hexagonal BP in P6₃/mmc, biaxially strained by +1.5% in the (0001) plane | GFN1-xTB (tight binding) (remark: doubtful) | direction-averaged hole mass mh (harmonic mean): 0.536 m_e